At the ωB97M-V with measured sublimation enthalpies level, the reaction Mo(N(CH3)2)4(g) + 2 CH3CH(CH3)OH(g) → Mo(s) + 2 CH3C(CH3)O(g) + 4 HN(CH3)2(g) (remark: this method missed its lab check) shows a reaction enthalpy at 298 K of -1.22 eV.

According to ωB97M-V with measured sublimation enthalpies, the reaction Ru(acac)2(CO)2(g) + 6 HCOOH(g) → Ru(s) + 18 CO(g) + 13 H2(g) (acac: acetylacetonate) (remark: this method missed its lab check) has a reaction enthalpy at 298 K of 14.81 eV.

According to ωB97M(2) with measured sublimation enthalpies, the reaction Rh(CH2CHCH2)(CO)2(g) + 1/4 O2(g) → Rh(s) + 5/6 CH3CHCH2(g) + 5/2 CO(g) (remark: the same calculation in ωB97M-V missed its lab check) has a reaction enthalpy at 298 K of -0.41 eV.

At the CCSD(T) with measured sublimation enthalpies level, the reaction Ir(CH2CHCH2)3(g) + 51/4 O2(g) → Ir(s) + 9 CO2(g) + 15/2 H2O(g) shows a reaction enthalpy at 298 K of -58.31 eV.